formula; symmetry; functional; result
CsK2AlAs2; Ibam; r2SCAN+rVV10; "mean energy of the filled arsenic 4s states measured from the valence band edge -9.69 eV; As 4p orbital occupancy per atom 4.4; mean energy of the filled arsenic 4p states measured from the valence band edge -1.43 eV"
TlCuMnCl5; C2/c; r2SCAN+U+rVV10; "mean energy of the filled manganese 3d states measured from the valence band edge -3.38 eV; Cl 3p orbital occupancy per atom 5.5; mean energy of the filled chlorine 3p states measured from the valence band edge -2.75 eV"
KPbCuCl4; P21/m; r2SCAN+rVV10; "mean energy of the filled copper 3d states measured from the valence band edge -0.69 eV; Cl 3p orbital occupancy per atom 5.6; mean energy of the filled chlorine 3p states measured from the valence band edge -3.36 eV"
Na2ZrTe2Se; C2/m; r2SCAN+rVV10; mean energy of the filled selenium 4p states measured from the valence band edge -2.67 eV
KNiPuS3; Cmcm; r2SCAN; "mean energy of the filled plutonium 5f states measured from the valence band edge -1.36 eV; S 3p orbital occupancy per atom 4.6; mean energy of the filled sulfur 3p states measured from the valence band edge -3.23 eV"
RbIn5Br6; C2/m; r2SCAN+rVV10; mean energy of the filled bromine 4p states measured from the valence band edge -3.03 eV
RbTl2PbBr5; Immm; r2SCAN+rVV10; "mean energy of the filled lead 6s states measured from the valence band edge -6.66 eV; Pb 6p orbital occupancy per atom 1.5; Br 4p orbital occupancy per atom 5.5; mean energy of the filled bromine 4p states measured from the valence band edge -2.04 eV"
GeSbCl; P2/m; r2SCAN+rVV10; "mean energy of the filled antimony 5p states measured from the valence band edge -2.12 eV; Cl 3p orbital occupancy per atom 5.4; mean energy of the filled chlorine 3p states measured from the valence band edge -3.32 eV"
PbZnInBr5; C2/c; r2SCAN+rVV10; "mean energy of the filled indium 5s states measured from the valence band edge -1.97 eV; In 5p orbital occupancy per atom 0.8; Br 4p orbital occupancy per atom 5.5; mean energy of the filled bromine 4p states measured from the valence band edge -2.02 eV"
Ca3Sb2Te2S4; R-3m; r2SCAN+rVV10; "mean energy of the filled tellurium 5p states measured from the valence band edge -2.59 eV; S 3p orbital occupancy per atom 5.2; mean energy of the filled sulfur 3p states measured from the valence band edge -2.71 eV"
Ge4SeS3; P-1; r2SCAN+rVV10; mean energy of the filled sulfur 3p states measured from the valence band edge -3.56 eV
K2CaPbSb2; Ibam; r2SCAN+rVV10; "mean energy of the filled antimony 5s states measured from the valence band edge -8.82 eV; Sb 5p orbital occupancy per atom 4.3; mean energy of the filled antimony 5p states measured from the valence band edge -1.99 eV"
CsTiP2S8; Cc; r2SCAN+rVV10; mean energy of the filled sulfur 3p states measured from the valence band edge -2.32 eV
K2Li2NpSe4; C2/m; r2SCAN+rVV10; mean energy of the filled selenium 4p states measured from the valence band edge -1.54 eV
Tl2BrCl; Fm-3m; r2SCAN+rVV10; mean energy of the filled chlorine 3p states measured from the valence band edge -1.89 eV
C4H6PtS6; P21/c; r2SCAN+rVV10; mean energy of the filled sulfur 3p states measured from the valence band edge -4.18 eV